compound, space group, case, theory, E_f [eV]
zinc titanium nitride (ZnTiN2), "I-42d, tetragonal", "point defect Zn_N^0, 40-atom supercell, referenced to the pure elements", MACE-MPA-0+D3(BJ) (machine-learned potential), 3.9